Computed values

Task: estimate the DD-RSH-CAM result for a palladium interstitial defect (Pd<sub>i</sub>) in cubic ordered AlSb<sub>0.125</sub>As<sub>0.875</sub> (space group F-43m) (alloy with an ordered atomic arrangement).
Answer: minimum Pd–As interatomic distance in charge state +1 2.50 Å and minimum Pd–As interatomic distance in charge state 0 2.56 Å